formula  symmetry  case  theory  remark  VBM depth below vacuum [eV]
Ga5P4Sb  I-4  (100) surface, 17.6 Å film  LDA  -  4.87
scandium(III) iodide  R-3  2D sheet, 3 layers thick  HSE06+D3  -  6.91
Sr3SiCl2  Immm  (010) surface, 13.2 Å thick layer  r2SCAN  -  1.78
pyrite-type ruthenium diselenide  -  (001) surface, 12.0 Å thick layer  r2SCAN  -  5.16
Ca3N2  P-3m1  (11-20) surface, 7.7 Å film  r2SCAN+rVV10  -  2.94
VCsCl6  F-43m  (110) surface, 17.7 Å thick layer  HSE06  -  7.99
VFrTe2  C2/c  (001) surface, 5.6 Å thick layer  r2SCAN+D3(BJ)  -  4.63
InSb3Se6  P21/m  (010) surface, 4.1 Å thick layer  HSEsol  -  5.58
MgNiO3  R-3  (0001) surface, 9.0 Å film  HSE06  -  9.05
AgNa4Cl5  R-3m  (11-20) surface, 5.9 Å thick layer  HSE06  -  5.99
Cu2GeSe3  Cmc21  (100) surface, 17.5 Å film  r2SCAN  -  4.80
HfSi2C3  Imm2  (100) surface, 9.6 Å thick layer  HSE06  -  4.78
ZnCd2SeTe2  Cmc21  (010) surface, 11.4 Å thick layer  r2SCAN  -  5.63
cesium nonachlorodibismuthate  P321  (10-11) surface, 10.8 Å thick layer  r2SCAN  -  6.51
La2OS2  -  (010) film, about 8 Å thick (on the ordered crystal's own axes), with Te for the outermost S  PBEsol+D3(BJ)  -  4.35
Al3In2P5  R3m  (11-20) surface, 6.0 Å thick layer  optB88-vdW  -  5.68
PtSnTiSe6  P312  2D sheet, 4 layers thick  rVV10  -  5.84
MgBaPF  P4/nmm  (100) surface, 8.6 Å thick layer  HSE06  -  4.08
W2Ca3N6  I4/mmm  (101) surface, 11.4 Å thick layer  LDA  -  3.96
TiZrThO6  Cm  (010) surface, 5.8 Å thick layer  PBEsol  -  6.05
MnLiF4  P21/c  (010) surface, 4.6 Å thick layer  r2SCAN  -  7.86
CrNa3O4  I-42m  (100) surface, 5.0 Å thick layer  r2SCAN  -  2.65
GeSi2  Pmna  (001) surface, 11.0 Å film, hydrogen-capped  r2SCAN  -  4.83
GaBiSe3  P21/m  (010) surface, 11.7 Å thick layer  PBEsol  doubtful: the cells may differ in a second way, such as a distortion that only some of them made, so their differences needn't come from the stated change  5.42